Calculated properties

NbMo11Al4 in Amm2, #38, neutral Nb antisite on the Mo site (site 1 of 6), 32-atom cell / r²SCAN / mean outward displacement of first-shell atoms from the defect site 0.010 Å / largest host-atom relaxation distance 0.018 Å